Simulation summary

crystal  space group  system  theory  result
YFeRu  Imma  99Ru Mössbauer spectrum  r2SCAN  isomer shift against Ru metal (Ru) 0.10 mm/s; quadrupole coupling (Ru) -0.49 mm/s; field gradient Vzz (Ru) -6.39 ×10²¹ V/m²; field gradient's asymmetry (Ru) 0.03
Sr2NiRuIn4  Amm2  99Ru Mössbauer spectrum  r2SCAN  isomer shift against Ru metal (Ru) -0.47 mm/s; quadrupole coupling (Ru) -0.32 mm/s; field gradient Vzz (Ru) -4.16 ×10²¹ V/m²; field gradient's asymmetry (Ru) 0.64
NbRuPd2 intermetallic  P4/mmm  99Ru Mössbauer parameters  r2SCAN  isomer shift against Ru metal (Ru) -0.18 mm/s; quadrupole coupling (Ru) -0.39 mm/s; field gradient Vzz (Ru) -5.02 ×10²¹ V/m²; field gradient's asymmetry (Ru) 0.00
strontium iron ruthenium oxide (Sr3Fe2RuO9)  P-3m1  99Ru Mössbauer parameters  r2SCAN  isomer shift against Ru metal (Ru) 0.08 mm/s; quadrupole coupling (Ru) 0.00 mm/s
WFeRu2 intermetallic  P4/mmm  99Ru Mössbauer parameters  r2SCAN  isomer shift against Ru metal (Ru) 0.01 mm/s; quadrupole coupling (Ru) 0.41 mm/s; field gradient Vzz (Ru) 5.26 ×10²¹ V/m²; field gradient's asymmetry (Ru) 0.42
sodium ruthenium oxide (NaRuO2)  C2/m  99Ru Mössbauer parameters  r2SCAN  isomer shift against Ru metal (Ru) -0.61 mm/s; quadrupole coupling (Ru) 0.68 mm/s; field gradient Vzz (Ru) 8.73 ×10²¹ V/m²; field gradient's asymmetry (Ru) 0.56
Y3Ru2Au intermetallic  P4/mmm  99Ru Mössbauer parameters  r2SCAN  isomer shift against Ru metal (Ru) -0.15 mm/s; quadrupole coupling (Ru) 0.23 mm/s; field gradient Vzz (Ru) 2.95 ×10²¹ V/m²; field gradient's asymmetry (Ru) 0.00
Hf2V2Ru  I4/mmm  99Ru Mössbauer spectrum  r2SCAN  isomer shift against Ru metal (Ru) -0.06 mm/s; quadrupole coupling (Ru) -0.19 mm/s; field gradient Vzz (Ru) -2.43 ×10²¹ V/m²; field gradient's asymmetry (Ru) 0.31
full-Heusler AlTiRu2  -  99Ru Mössbauer parameters  r2SCAN  isomer shift against Ru metal (Ru) -0.23 mm/s; quadrupole coupling (Ru) 0.00 mm/s
NbRu2Au intermetallic  P4/mmm  99Ru Mössbauer parameters  r2SCAN  isomer shift against Ru metal (Ru) -0.20 mm/s; quadrupole coupling (Ru) 0.26 mm/s; field gradient Vzz (Ru) 3.35 ×10²¹ V/m²; field gradient's asymmetry (Ru) 0.37
ThRuH3  Cmcm  99Ru Mössbauer spectrum  r2SCAN  isomer shift against Ru metal (Ru) -0.19 mm/s; quadrupole coupling (Ru) 0.46 mm/s; field gradient Vzz (Ru) 6.00 ×10²¹ V/m²; field gradient's asymmetry (Ru) 0.25
Y2Ru2Al intermetallic  Cmce  99Ru Mössbauer parameters  r2SCAN  isomer shift against Ru metal (Ru) -0.05 mm/s; quadrupole coupling (Ru) -1.30 mm/s; field gradient Vzz (Ru) -16.8 ×10²¹ V/m²; field gradient's asymmetry (Ru) 0.17
RuRh6Pd intermetallic  P4/mmm  99Ru Mössbauer parameters  r2SCAN  isomer shift against Ru metal (Ru) -0.06 mm/s; quadrupole coupling (Ru) -0.06 mm/s; field gradient Vzz (Ru) -0.76 ×10²¹ V/m²; field gradient's asymmetry (Ru) 0.00
cesium ruthenium chloride (Cs3Ru2Cl9)  P63/mmc  99Ru Mössbauer parameters  r²SCAN+rVV10  isomer shift against Ru metal (Ru) -0.60 mm/s; quadrupole coupling (Ru) 1.36 mm/s; field gradient Vzz (Ru) 17.6 ×10²¹ V/m²; field gradient's asymmetry (Ru) 0.00
Ru2WAl intermetallic  Fm-3m  99Ru Mössbauer parameters  r2SCAN  isomer shift against Ru metal (Ru) -0.26 mm/s; quadrupole coupling (Ru) 0.00 mm/s
Y3Mg7Ru intermetallic  P63/mmc  99Ru Mössbauer parameters  r2SCAN  isomer shift against Ru metal (Ru) 0.26 mm/s; quadrupole coupling (Ru) -1.02 mm/s; field gradient Vzz (Ru) -13.1 ×10²¹ V/m²; field gradient's asymmetry (Ru) 0.00
Hf4RuCu intermetallic  P4/mmm  99Ru Mössbauer parameters  r2SCAN  isomer shift against Ru metal (Ru) -0.05 mm/s; quadrupole coupling (Ru) 0.09 mm/s; field gradient Vzz (Ru) 1.12 ×10²¹ V/m²; field gradient's asymmetry (Ru) 0.00
BiRuSbO6  P-31c  99Ru Mössbauer spectrum  r2SCAN  isomer shift against Ru metal (Ru) -0.26 mm/s; quadrupole coupling (Ru) -1.43 mm/s; field gradient Vzz (Ru) -18.5 ×10²¹ V/m²; field gradient's asymmetry (Ru) 0.00
Y2RuGa3 intermetallic  R-3m  99Ru Mössbauer parameters  r2SCAN  isomer shift against Ru metal (Ru) -0.45 mm/s; quadrupole coupling (Ru) 0.40 mm/s; field gradient Vzz (Ru) 5.17 ×10²¹ V/m²; field gradient's asymmetry (Ru) 0.00
TiRuGa intermetallic  I4mm  99Ru Mössbauer parameters  r2SCAN  isomer shift against Ru metal (Ru) -0.33 mm/s; quadrupole coupling (Ru) -0.64 mm/s; field gradient Vzz (Ru) -8.21 ×10²¹ V/m²; field gradient's asymmetry (Ru) 0.00
FeRu4ZnGa2 intermetallic  P4/mmm  99Ru Mössbauer parameters  r2SCAN  isomer shift against Ru metal (Ru) -0.46 mm/s
TiCrRuAl  F-43m  99Ru Mössbauer spectrum  r2SCAN  isomer shift against Ru metal (Ru) -0.18 mm/s; quadrupole coupling (Ru) 0.00 mm/s
Ru3Y3Ge2Si  P-62m  99Ru Mössbauer parameters  r2SCAN  isomer shift against Ru metal (Ru) -0.42 mm/s; quadrupole coupling (Ru) 0.58 mm/s; field gradient Vzz (Ru) 7.54 ×10²¹ V/m²; field gradient's asymmetry (Ru) 0.08
magnesium iron ruthenium phosphide (MgFe3Ru3P4)  P-6m2  99Ru Mössbauer parameters  r2SCAN  isomer shift against Ru metal (Ru) -0.42 mm/s
Ta3Ru2Rh intermetallic  P4/mmm  99Ru Mössbauer parameters  r2SCAN  isomer shift against Ru metal (Ru) 0.04 mm/s; quadrupole coupling (Ru) 0.07 mm/s; field gradient Vzz (Ru) 0.88 ×10²¹ V/m²; field gradient's asymmetry (Ru) 0.00
VCoRuAl intermetallic  F-43m  99Ru Mössbauer parameters  r2SCAN  isomer shift against Ru metal (Ru) -0.01 mm/s; quadrupole coupling (Ru) -0.03 mm/s; field gradient Vzz (Ru) -0.43 ×10²¹ V/m²; field gradient's asymmetry (Ru) 0.00
ScRuAl4 intermetallic  Pmma  99Ru Mössbauer parameters  r2SCAN  isomer shift against Ru metal (Ru) -0.16 mm/s; quadrupole coupling (Ru) -0.17 mm/s; field gradient Vzz (Ru) -2.18 ×10²¹ V/m²; field gradient's asymmetry (Ru) 0.63
Ba2RuO2Se2  C2/m  99Ru Mössbauer spectrum  r2SCAN  isomer shift against Ru metal (Ru) -0.39 mm/s; quadrupole coupling (Ru) -0.48 mm/s; field gradient Vzz (Ru) -6.20 ×10²¹ V/m²; field gradient's asymmetry (Ru) 0.19
Ru2CaGeC  Cmcm  99Ru Mössbauer parameters  r2SCAN  isomer shift against Ru metal (Ru) -0.21 mm/s; quadrupole coupling (Ru) -0.66 mm/s; field gradient Vzz (Ru) -8.46 ×10²¹ V/m²; field gradient's asymmetry (Ru) 0.80
RuZn3  I4/mmm  99Ru Mössbauer spectrum  r2SCAN  isomer shift against Ru metal (Ru) -0.58 mm/s; quadrupole coupling (Ru) -0.71 mm/s; field gradient Vzz (Ru) -9.23 ×10²¹ V/m²; field gradient's asymmetry (Ru) 0.00
Y4RuAl intermetallic  C2/c  99Ru Mössbauer parameters  r2SCAN  isomer shift against Ru metal (Ru) 0.19 mm/s; quadrupole coupling (Ru) 0.87 mm/s; field gradient Vzz (Ru) 11.2 ×10²¹ V/m²; field gradient's asymmetry (Ru) 0.98
bismuth copper ruthenium oxide (BiCu2RuO6)  C2/c  99Ru Mössbauer parameters  r2SCAN  isomer shift against Ru metal (Ru) 0.04 mm/s; quadrupole coupling (Ru) 0.24 mm/s; field gradient Vzz (Ru) 3.08 ×10²¹ V/m²; field gradient's asymmetry (Ru) 0.15